Calculated properties

According to HISS, a substitutional O impurity at the N site in 2H-aluminum nitride (spin magnetic moments of 0 and 1 μB in charge states +1 and 0, respectively) (remark: one charge is never the lowest (negative U); from an extrapolated curve; such barriers missed their lab check, and real ones can be far lower) has an electron capture barrier Eb (classical, CCD, initial charge state q = +1) of 0.11 eV and a Marcus barrier height for electron trapping at the defect with charge +1 of 0.13 eV.

At the LC-ωPBE-D3(BJ)/SMD//B3LYP-D4 level, H3PO4-induced splitting of SiF3-OSiH3 (SiO2 model cluster) at its Si–O bond under aqueous conditions (microsolvated with 1 extra H2O, 1 mol·L⁻¹ etchant, associative (via adduct)) (remark: this method missed its lab check) shows a ΔG‡ at 25 °C (maximum rise in G from the reactants or any prior minimum) of 55.3 kJ/mol and a log10(k_Eyring/s⁻¹) per bond at 25 °C with 1 mol/L etchant of 3.1.

According to r²SCAN+rVV10, the band of the Mo-O stretch of O bonded to C and three Mo (mixed with the skeletal bend at Mo bonded to 10 Mo and O; the lower in wavenumber of 2 such; one mode per cell) at the reacting site before the step OMe* + H* → MeOH (earlier: MeOH dissociates at a bond to H) on bare Mo(110) (1.1 nm² cell) (remark: such values missed their lab check in r2SCAN+rVV10) has a band position (harmonic approximation) of 321 cm-1 and an ω_harm (D in place of H) of 308 cm-1.

According to r²SCAN + T-matrix and Boltzmann transport, a substitutional Rh impurity at the Si site in beta-silicon nitride in P63/m, No. 176 (defects of charge +1, no scattering by free electrons or holes, mean over crystal directions) (remark: this method missed its lab check on dopants that give free carriers; the defect's scattering is probably a little low; may not be converged in the phonon mesh; this method makes the pure crystal's conductivity far too high; a defect's relative effect may be much too large) has a number density of defects degrading the 300 K lattice thermal conductivity by 10% of 1.8e+18 cm^-3 and a number density of defects degrading the 300 K lattice thermal conductivity by 50% of 3e+19 cm^-3.

According to ωB97M-V/SMD//B3LYP-D4, the fourth intermediate in the aqueous oxidation of the Si-H bond of SiF3-H by H2O2 with F⁻ (3 further explicit waters, etchant at 1 mol/L, its parts already together, multistep oxidation; at this point: adduct) has a Wiberg bond index of the Si–H bond to the leaving group of 0.76, an IAO charge on the central Si atom of 1.72 e, a leaving H atom charge (IAO) of -0.31 e and a Wiberg index of the Si–O bond just formed of 0.49.

According to RPBE on rescaled r²SCAN geometries, a freestanding 1.27-nm-thick (10-10)-oriented thin film of Ti (titanium) in P63/mmc, No. 194 (conduction along [1-210] at 300 K, 10 layers of atoms, each face ending in Ti and cut 0.85 Å above the layer beneath) (remark: not checked against measurements; functionals differ widely on its moments) has a ballistic conductance per unit width at E − EF = -0.2 eV of 11.5 G₀/nm, a ballistic conductance per unit width at E − EF = -0.1 eV of 11.3 G₀/nm, a ballistic conductance per unit width at E − EF = +0.1 eV of 12.1 G₀/nm and a ballistic conductance per unit width at E − EF = +0.2 eV of 14.6 G₀/nm.

At the r²SCAN+rVV10 level, t-Hf0.75Zr0.25O2:Mg (P42/nmc) with 6.25% Mg on the cation sublattice and 3.12% charge-compensating V_O on the O sublattice (fully relaxed Hf23Zr7Mg2O62 supercell, one special quasi-random structure) (remark: the tetragonal cell is distorted, and is tetragonal only on average) shows an average Bader charge of Mg of 1.77 e, an average Bader charge of Hf of 2.73 e, an average Bader charge of Zr of 2.70 e and an average Bader charge of O of -1.37 e.

At the r2SCAN meta-GGA level, a freestanding 0.59-nm-thick (001)-oriented thin film of TaAs (tantalum arsenide) in I41md, No. 109 (thickness: 4 atomic layers, termination: asymmetric (Ta on top), adsorbate: O (ordered, top side only), coverage: 8.4 atoms/nm²) (remark: this method missed its lab check on elements' work functions) shows an average work function of the top and bottom surfaces of 5.18 eV.

According to r²SCAN+rVV10, one N2 molecule in ZrSiO4 with an amorphous structure (at one cell's bottleneck, in a ring of 1 Zr, 6 Si and 7 O atoms, centred 1.69 Å from the nearest atom of the undisturbed glass, closest contact N to O 2.46 Å, at the transition state) (remark: a learned potential made the glass) has an overall charge on the molecule by Bader partitioning of -0.06 e, an intramolecular bond length of 1.115 Å, a largest single-atom displacement of the glass network of 0.89 Å and a strain energy stored in the glass of 0.77 eV.

At the r²SCAN ΔSCF on HSE06 geometries level, an N atom (bonded to 1 Al at 1.83 Å and 3 Ga at 1.96 to 2.06 Å; 2.8 Å from the defect's centre; 1.2 Å into the Al0.25Ga0.75N from the interface at the metal face (0001) of Al0.25Ga0.75N) at a Ga dangling bond (backed by three N) with added F (charge 0; 0.2 Å into the Al0.25Ga0.75N from the interface at the metal face (0001) of Al0.25Ga0.75N) in a stack of Al0.25Ga0.75N with SiO2 films on its polar faces (remark: atoms' shifts narrowly missed their lab check; one small model of the interface) shows a defect-induced shift in the N 1s binding energy of the same atom of 0.39 eV.

According to rev-vdW-DF2, atomic F on the Si/Ti-terminated C54-TiSi2(131) surface (with a < b < c, F at 1.4 atoms/nm², most stable configuration) has a maximal displacement magnitude among host atoms of 0.20 Å and a lattice distortion energy of the host of 0.16 eV.

At the r²SCAN-D4/SMD//B3LYP-D4 with no outer waters and a literature proton hydration energy level, [Sc(C2H5NO2)(OH)(H2O)4]2+ = [Sc(C2H4NO2)(OH)(H2O)4]+ + H+ (aqueous) (ligand, in any protonation state: glycinate) (remark: the same calculation in ωB97M-V/SMD missed its lab check; the method's mean absolute error on like measurements is 4.0 log units) shows an acidity constant pK_a at 25 °C of 4.4.

At the HSE06 hybrid DFT level, interstitial H in the near-interface region of the Al2SiO5/GaN(0001) system (depth 3.3 Å in a-Al2SiO5 from interface 2 (N-face GaN (000-1) against Al2SiO5), coordinated by 1 O at q = +1, by 2 Al at q = -1, EF = E_VBM(GaN), H2-molecule reference) (remark: one site in one model; includes a wider rearrangement of the stack; not converged with the cell's size; not checked against measurements) shows a formation energy of the -1 charge state of 3.30 eV.

According to r2SCAN meta-GGA, an Y atom dissolved interstitially in amorphous W36Si14N50 (relaxed from the largest voids, site-averaged) (remark: a learned potential made the glass) has a QB(Y) at the TS of the lowest-Ea hop of 1.98 e, a Bader volume of Y at the saddle point of the lowest-barrier hop of 14.0 Å³, an Y magmom at the transition state of the easiest hop of 0 Bohr magnetons and a distance between Y and the closest neighboring atom at the saddle point of the lowest-barrier jump of 2.18 Å.

According to r²SCAN on HSE06 geometries, a substitutional Sc impurity at the Ge site in argutite (germanium dioxide) (charge 0, spin 1/2, about Cs symmetry, nucleus: O with 3 Ge at 1.87 to 1.92 Å, 2.55 Å from the atom with the most spin, mean of 2 alike) has a ¹⁷O quadrupolar coupling constant CQ of 7.11 MHz and a spin density integrated over the atom's Voronoi cell of 0.040 electrons.

According to harmonic transition-state theory on r²SCAN+rVV10//rev-vdW-DF2, (CH3)2NNH2* → CH3N(CH2)NH2* + H* on Rh(111) precovered with 9.9 CO/nm² (cell cross-section 1.01 nm^2) (remark: the same calculation in rev-vdW-DF2 missed its lab check on clean surfaces' barriers; the layer rearranges into a higher form than its reference, and a lower one may exist; the slab's lower magnetic state isn't used; may be too fast, as any rise to the separated fragments isn't counted) has a log10(kf/s⁻¹) at 200 °C of 6.9, a log10(kf/s⁻¹) at 300 °C of 8.2 and a log10(kf/s⁻¹) at 400 °C of 9.1.